formula  symmetry  system  observed  method  remark  surface energy [J/m²]
RuRh  R-3m  (11-20) surface, 4.0 Å film  -  PET-OMat-S (machine-learned potential)  -  2.57
tetragonal WSi2  I4/mmm  (101) surface, 5.9 Å film  -  PBEsol  -  2.50
In$_4$Te$_3$  No. 166  (10$\bar{1}$1) surface, 11.1 Å film  -  LDA  doubtful: it includes the strain energy of another functional's geometry  0.46
TaTiC2  P4/mmm  (110) surface, 4.4 Å film  -  PBE  -  1.77
GaAlO$_3$  No. 148  (11$\bar{2}$0) surface, 9.9 Å film  -  PBE  -  1.56
NaMo$_3$Se$_3$  No. 176  (0001) surface, 6.7 Å film  -  PBEsol  -  1.08
Fe3CoPdNi  Amm2  (010) surface, 3.7 Å film  -  PBE  -  2.04
Ga$_2$AlPAs$_2$  No. 8  (010) surface, 4.0 Å film  -  PBEsol+D3(BJ)  doubtful: it includes the strain energy of another functional's geometry  0.88
rocksalt ScN  No. 225  (001) surface, 11.2 Å film  -  PBEsol  -  1.35
baddeleyite (ZrO$_2$)  -  (001) surface, 8.0 Å film  ZrO2 (monoclinic, P21/c): mean surface energy 2.9 J/m² (surface enthalpy, hydrated surface, averaged over facets, calorimetry on nanoparticles)  LDA  doubtful: it includes the strain energy of another functional's geometry  1.72
RuCuAl2  P4/mmm  (110) surface, 4.3 Å film  -  BLYP  doubtful: it includes the strain energy of another functional's geometry  1.18
MoCrSi$_2$  No. 4  (001) surface, 9.4 Å film  -  PET-OMat-S (machine-learned potential)  -  2.14